DFT results

2×1-reconstructed Si(100) slab with both atoms of every dimer singly Cl-terminated, P atom (in C4H11O3P; bonded to 3 O and C) of reacted BuPO3H2 (bonded to the surface, from which Cl came loose), coverage = 0.42/nm2
functional: PBEsol ΔSCF on r2SCAN+rVV10 geometries
remark: not checked against measurements; other products may be lower
core-level P 2p3/2 binding-energy shift (relative to P bonded to 3 O and C in gaseous BuPO3H2): 0.76 eV